{"formula": "ZnCdMg₆O₈", "sg": "P4/mmm, tetragonal", "xc": "DFT (r2SCAN)", "density [g/cm³]": 4.689, "mean distance to the nearest neighbour [Å]": 2.101, "lattice constant a [Å]": 4.320, "lattice constant c [Å]": 8.571, "mean distance from the O site to its 6 nearest neighbours [Å]": 2.154}
{"formula": "Zn₃Sc₆CdMg₂", "sg": "Cmmm, orthorhombic", "xc": "DFT (r2SCAN)", "density [g/cm³]": 4.221, "mean distance to the nearest neighbour [Å]": 2.934, "lattice constant a [Å]": 4.785, "lattice constant b [Å]": 14.35, "lattice constant c [Å]": 7.184, "mean distance from Mg to its 14 nearest neighbours [Å]": 3.254}